First-principles data

Q: What does r2SCAN+rVV10 give for NbPt₂Zn₃ (P4/mmm, no. 123) (on the lattice of NbNi2Zn3)?
A: The density of states within about 0.2 eV of the Fermi level is 0.259 states/eV per atom.